Formula  Case  Method  Remark  Result
a free-standing (100) film of 6 cation layers cut from antipolar orthorhombic (Pbca) Hf0.5Zr0.5O2  indexed on a 10.0 × 5.2 × 5.1 Å cell, Hf and Zr in alternate planes, with 1 × (3 O replaced by 2 N) on each face per 27 Å² cell  r²SCAN+rVV10  not checked against measurements  ⟨dM–N⟩ for μ_4-N at the lower-E_vac surface 2.12 angstrom; average net charge from Bader partitioning for nitrogen bonded to 4 cations at the surface with the lower vacuum energy level -1.67 e; ⟨dM–O⟩ for μ_2-O at the lower-E_vac surface 2.02 angstrom; average net charge from Bader partitioning for oxygen bonded to 2 cations at the surface with the lower vacuum energy level -1.30 e; ⟨dM–O⟩ for μ_4-O at the lower-E_vac surface 2.19 angstrom; average net charge from Bader partitioning for oxygen bonded to 4 cations at the surface with the lower vacuum energy level -1.37 e
free-standing rock-salt (Fm-3m) AlN(110) slab with 10 cation layers  2 adsorbed H₂O per face in a 2×2 cell (46 Å²)  r²SCAN+rVV10  not checked against measurements  mean bond distance from surface N to its 4 nearest-neighbor cations 1.97 angstrom; mean net Bader charge of surface N coordinated to 4 metal atoms -2.32 e; average bond length of surface NH₂ bridging 2 metal atoms 1.96 angstrom; mean Bader charge of surface μ_2-NH₂ -0.81 e; mean bond distance from surface O to its 4 nearest-neighbor cations 1.95 angstrom; mean net Bader charge of surface O coordinated to 4 metal atoms -1.71 e